Computed values

1. antipolar orthorhombic (Pbca) ZrO2 where Si occupies 3.12% of the cation sites and uncompensated vacancies occupy 1.56% of the O sites, 0 GPa, Zr31SiO63 quasirandom supercell, single configuration: HSE06 on r2SCAN+rVV10 geometries (remark: not checked against measurements) highest filled level relative to the polar Pca21 phase's (aligned at the anions) -1.13 eV, lowest empty level relative to the polar Pca21 phase's (aligned at the anions) -0.25 eV
2. zirconium-substituted P21/c HfO2 (25% of cation sites) with the dopants filling adjacent cation planes in turn, the planes stacked along the polar phase's b axis, Hf24Zr8O64 supercell, zero stress: HSE06 on r2SCAN+rVV10 geometries (remark: not checked against measurements) highest filled level relative to the polar Pca21 phase's (aligned at the anions) 0.04 eV, lowest empty level relative to the polar Pca21 phase's (aligned at the anions) -0.24 eV
3. monoclinic ZrO2, space group P21/c, anion-doped with nitrogen (3.12% of anion sites) and containing 1.56% compensating oxygen vacancies, Zr32O61N2 supercell, zero stress: HSE06 on r2SCAN+rVV10 geometries (remark: not checked against measurements) highest filled level relative to the polar Pca21 phase's (aligned at the anions) -0.09 eV, lowest empty level relative to the polar Pca21 phase's (aligned at the anions) 0.09 eV
4. antipolar orthorhombic (Pbca) Hf0.5Zr0.5O2 doped with 12.5 cat.% Ga, charge-compensated by oxygen vacancies on 3.12% of the O sites, 0 GPa, Hf14Zr14Ga4O62 quasirandom supercell, single configuration: HSE06 on r2SCAN+rVV10 geometries (remark: not checked against measurements) highest filled level relative to the polar Pca21 phase's (aligned at the anions) 0.01 eV, lowest empty level relative to the polar Pca21 phase's (aligned at the anions) 0.03 eV
5. antipolar orthorhombic (Pbca) Hf0.5Zr0.5O2 where Sn occupies 6.25% of the cation sites and uncompensated vacancies occupy 3.12% of the O sites, 0 GPa, Hf15Zr15Sn2O62 quasirandom supercell, single configuration: HSE06 on r2SCAN+rVV10 geometries (remark: not checked against measurements) highest filled level relative to the polar Pca21 phase's (aligned at the anions) -0.04 eV, lowest empty level relative to the polar Pca21 phase's (aligned at the anions) 0.07 eV
6. non-polar orthorhombic (Pbcn) HfO2 with La on 6.25% of the cation sites, Sc on 6.25% of the cation sites and compensating vacancies on 3.12% of the O sites, stress-free, one quasi-random Hf28La2Sc2O62 cell: HSE06 on r2SCAN+rVV10 geometries (remark: not checked against measurements) highest filled level relative to the polar Pca21 phase's (aligned at the anions) -0.38 eV, lowest empty level relative to the polar Pca21 phase's (aligned at the anions) -0.39 eV
7. t-phase HfO2 (space group P42/nmc) with 6.25 cation% Sn, 0 GPa, Hf30Sn2O64 quasirandom supercell, single configuration: HSE06 on r2SCAN+rVV10 geometries (remark: not checked against measurements) highest filled level relative to the polar Pca21 phase's (aligned at the anions) -0.09 eV, lowest empty level relative to the polar Pca21 phase's (aligned at the anions) 0.23 eV
8. antipolar orthorhombic (Pbca) ZrO2 where Sn occupies 6.25% of the cation sites and uncompensated vacancies occupy 1.56% of the O sites, 0 GPa, Zr30Sn2O63 quasirandom supercell, single configuration: HSE06 on r2SCAN+rVV10 geometries (remark: not checked against measurements) highest filled level relative to the polar Pca21 phase's (aligned at the anions) 0.03 eV, lowest empty level relative to the polar Pca21 phase's (aligned at the anions) 0.03 eV
9. antipolar Pbca phase of ZrO2 with 6.25% of the cations replaced by Ce, layer by layer, in adjacent cation planes normal to the b axis of the ferroelectric phase, Zr30Ce2O64 supercell, zero stress: HSE06 on r2SCAN+rVV10 geometries (remark: not checked against measurements) highest filled level relative to the polar Pca21 phase's (aligned at the anions) -0.12 eV, lowest empty level relative to the polar Pca21 phase's (aligned at the anions) -0.01 eV
10. tetragonal (P42/nmc) ZrO2, stress-free: HSE06 on r2SCAN+rVV10 geometries (remark: not checked against measurements) highest filled level relative to the polar Pca21 phase's (aligned at the anions) -0.22 eV, lowest empty level relative to the polar Pca21 phase's (aligned at the anions) -0.02 eV
11. monoclinic (P21/c) ZrO2 with Sc on 6.25% of cation sites and F on 3.12% of anion sites, 0 GPa, Zr30Sc2O62F2 quasirandom supercell, single configuration: HSE06 on r2SCAN+rVV10 geometries (remark: not checked against measurements) highest filled level relative to the polar Pca21 phase's (aligned at the anions) -0.01 eV, lowest empty level relative to the polar Pca21 phase's (aligned at the anions) -0.25 eV
12. monoclinic (P21/c) Hf0.5Zr0.5O2 with W on 6.25% of the cation sites and compensating vacancies on 3.12% of the cation sites, stress-free, one quasi-random Zr15Hf14W2O64 cell: HSE06 on r2SCAN+rVV10 geometries (remark: not checked against measurements) highest filled level relative to the polar Pca21 phase's (aligned at the anions) -0.08 eV, lowest empty level relative to the polar Pca21 phase's (aligned at the anions) -0.08 eV
13. tetragonal (P42/nmc) HfO2 with Ca on 9.38% of the cation sites and compensating vacancies on 4.69% of the O sites, stress-free, one quasi-random Hf29Ca3O61 cell: HSE06 on r2SCAN+rVV10 geometries (remark: not checked against measurements; the polar phase is strongly distorted; a more distorted form of the stress-free polar phase is lower; the tetragonal cell is distorted, and is tetragonal only on average; nearer to cubic than to tetragonal) highest filled level relative to the polar Pca21 phase's (aligned at the anions) -0.01 eV, lowest empty level relative to the polar Pca21 phase's (aligned at the anions) 0.13 eV
14. antipolar orthorhombic (Pbca) ZrO2 co-doped with 3.12 cat.% Y and 3.12 cat.% Nb, 0 GPa, Zr30YNbO64 quasirandom supercell, single configuration: HSE06 on r2SCAN+rVV10 geometries (remark: not checked against measurements) highest filled level relative to the polar Pca21 phase's (aligned at the anions) -0.13 eV, lowest empty level relative to the polar Pca21 phase's (aligned at the anions) -0.05 eV
15. Mo-doped t-HfO2 (P42/nmc) with 12.5% of cation sites substituted and 6.25% of cation sites vacant for charge compensation, 0 GPa, Hf26Mo4O64 quasirandom supercell, single configuration: HSE06 on r2SCAN+rVV10 geometries (remark: not checked against measurements; the tetragonal cell is distorted, and is tetragonal only on average) highest filled level relative to the polar Pca21 phase's (aligned at the anions) -0.13 eV, lowest empty level relative to the polar Pca21 phase's (aligned at the anions) -0.18 eV
16. t-HfO2:Co (P42/nmc) with 6.25% Co on the cation sublattice and 3.12% charge-compensating V_O on the O sublattice, 0 GPa, Hf30Co2O62 quasirandom supercell, single configuration: HSE06 on r2SCAN+rVV10 geometries (remark: not checked against measurements; the tetragonal cell is distorted, and is tetragonal only on average) highest filled level relative to the polar Pca21 phase's (aligned at the anions) 0.12 eV, lowest empty level relative to the polar Pca21 phase's (aligned at the anions) 0.69 eV